L12-ordered Fe3Pt, Co dopant on a Fe site, 1 out of 24; PBEsol; lattice parameter a: 3.671 Å; doped-site bond distance d_avg, averaged over the 12 nearest neighbours: 2.568 Å; change in cell volume per atom: -0.175 %
rhombohedral Ag3TiF7 (R3m, rhombohedral), Sb dopant on a Ti site, 1 out of 4; r2SCAN; lattice parameter a: 7.238 Å; lattice parameter c: 9.807 Å; doped-site bond distance d_avg, averaged over the 7 nearest neighbours: 2.035 Å; change in cell volume per atom: 2.020 %
tetragonal ScRuGa5 (P4/mmm, tetragonal), Lu dopant on a Sc site, 1 out of 4; r2SCAN; lattice parameter a: 4.221 Å; lattice parameter c: 6.685 Å; doped-site bond distance d_avg, averaged over the 14 nearest neighbours: 3.006 Å; change in cell volume per atom: 0.885 %
rhombohedral HgZn3Se2Te2 (R3m, rhombohedral), In dopant on a Zn site (site 2 of 3), 1 out of 12; r2SCAN; lattice parameter a: 4.283 Å; lattice parameter c: 42.09 Å; doped-site bond distance d_avg, averaged over the 4 nearest neighbours: 2.769 Å; change in cell volume per atom: 2.465 %